Calculations on InVSbF<sub>6</sub> (space group P3, no. 143) with r2SCAN+U+rVV10 yield an electron effective mass of 0.82 electron masses.